DFT results

Task: estimate the r²SCAN result for Ag4GePr (R3m, no. 160).
Answer: enthalpy of formation -0.14 eV/atom